Computed values

Crystal	Space group	Method	Remark	Result
InSe3	P1	r²SCAN+rVV10 and r²SCAN	signs depend on the cell's orientation	piezoelectric constant e31 -0.05 C/m2; piezoelectric constant e32 0.06 C/m2; piezoelectric constant e33 0.28 C/m2; piezoelectric constant e34 0.28 C/m2; piezoelectric constant e35 0.11 C/m2; piezoelectric constant e36 0.06 C/m2
ZnGaAlSe4	I-4	r²SCAN	signs depend on the cell's orientation	piezoelectric constant e14 0.08 C/m2; piezoelectric constant e15 0.01 C/m2; piezoelectric constant e31 -0.01 C/m2; piezoelectric constant e36 0.08 C/m2
luzonite Ga0.75Al0.25As	P-43m	r²SCAN	signs depend on the cell's orientation	piezoelectric constant e14 -0.19 C/m2
AlPO4	C2	r²SCAN	signs depend on the cell's orientation	piezoelectric constant e34 0.00 C/m2; piezoelectric constant e36 0.01 C/m2
La2Ag2O2SeS	P4mm	r²SCAN	signs depend on the cell's orientation	piezoelectric constant e15 0.20 C/m2; piezoelectric constant e31 0.06 C/m2; piezoelectric constant e33 0.06 C/m2
CsCuCl3	P6_122	r²SCAN+rVV10 and HSE06	signs depend on the cell's orientation	piezoelectric constant e14 0.02 C/m2
ZnMnO2	I-42d	r²SCAN+U and HSE06	signs depend on the cell's orientation	piezoelectric constant e14 0.71 C/m2; piezoelectric constant e36 0.79 C/m2
MgTiRhAl	F-43m	r²SCAN	signs depend on the cell's orientation	piezoelectric constant e14 -0.28 C/m2
Hf(H2PO4)(PO4)·2H2O	P21	r²SCAN+rVV10 and r²SCAN	signs depend on the cell's orientation	piezoelectric constant e34 0.21 C/m2; piezoelectric constant e36 0.07 C/m2
HgBeS2	Cm	r²SCAN	signs depend on the cell's orientation	piezoelectric constant e31 -0.02 C/m2; piezoelectric constant e32 -0.17 C/m2; piezoelectric constant e33 0.17 C/m2; piezoelectric constant e35 -0.28 C/m2
V2OF7	Cm	r²SCAN+U+rVV10 and HSE06	signs depend on the cell's orientation	piezoelectric constant e11 -0.33 C/m2; piezoelectric constant e12 0.02 C/m2; piezoelectric constant e13 -0.33 C/m2; piezoelectric constant e15 0.46 C/m2; piezoelectric constant e24 0.02 C/m2; piezoelectric constant e26 0.01 C/m2
RhPSe	P2_13	r²SCAN	signs depend on the cell's orientation	piezoelectric constant e14 0.16 C/m2
Zn2VIO7	Pc	r²SCAN	signs depend on the cell's orientation	piezoelectric constant e11 0.30 C/m2; piezoelectric constant e12 -0.05 C/m2; piezoelectric constant e13 -0.36 C/m2; piezoelectric constant e15 -0.53 C/m2; piezoelectric constant e24 -0.43 C/m2; piezoelectric constant e26 0.18 C/m2
Ho3CuSiS7	P6_3	r²SCAN	signs depend on the cell's orientation	piezoelectric constant e14 -0.08 C/m2; piezoelectric constant e15 -0.31 C/m2; piezoelectric constant e31 -0.42 C/m2; piezoelectric constant e33 1.65 C/m2
BaBiRuO6	P312	r²SCAN and HSE06	signs depend on the cell's orientation	piezoelectric constant e14 0.04 C/m2; piezoelectric constant e22 0.35 C/m2
ZnPtTeO6	P4_2nm	r²SCAN	signs depend on the cell's orientation	piezoelectric constant e15 0.21 C/m2; piezoelectric constant e31 0.04 C/m2; piezoelectric constant e33 -0.12 C/m2
SrAg2F8	I422	r²SCAN	signs depend on the cell's orientation	piezoelectric constant e14 -0.03 C/m2
zinc blende BeS	-	r²SCAN	signs depend on the cell's orientation	piezoelectric constant e14 -0.24 C/m2
Ga5P3Se3	Pmm2	r²SCAN	signs depend on the cell's orientation	piezoelectric constant e15 0.21 C/m2; piezoelectric constant e24 0.14 C/m2; piezoelectric constant e31 0.14 C/m2; piezoelectric constant e32 0.06 C/m2; piezoelectric constant e33 0.04 C/m2
GdY15O24	C2	r²SCAN and HSE06	signs depend on the cell's orientation	piezoelectric constant e34 0.01 C/m2; piezoelectric constant e36 0.00 C/m2
Ca2CuRh3O8	Cm	PBEsol+U	signs depend on the cell's orientation	piezoelectric constant e31 0.35 C/m2; piezoelectric constant e32 0.08 C/m2; piezoelectric constant e33 -0.24 C/m2; piezoelectric constant e35 0.25 C/m2
Mg2MoO4	P4_122	r²SCAN+U and HSE06	signs depend on the cell's orientation	piezoelectric constant e14 0.04 C/m2
Pr3WO6(BO3)	P63	r²SCAN	signs depend on the cell's orientation	piezoelectric constant e14 -0.16 C/m2; piezoelectric constant e15 0.46 C/m2; piezoelectric constant e31 0.52 C/m2; piezoelectric constant e33 0.70 C/m2
Rb2Bi2(SeO3)3F2	Cm	r²SCAN	signs depend on the cell's orientation	piezoelectric constant e11 -0.71 C/m2; piezoelectric constant e12 -0.77 C/m2; piezoelectric constant e13 -0.25 C/m2; piezoelectric constant e15 -0.01 C/m2; piezoelectric constant e24 0.07 C/m2; piezoelectric constant e26 -2.17 C/m2